{"compound": "cubic copper (Cu)", "space_group": "Fm-3m", "system": "Mo_Cu + H_i defect complex, 108-site supercell, pair separation 1.80 Å, 3 common host neighbors, H coordinated by 3 Cu", "method": "r2SCAN", "minimum H-Cu distance [Å]": 1.65}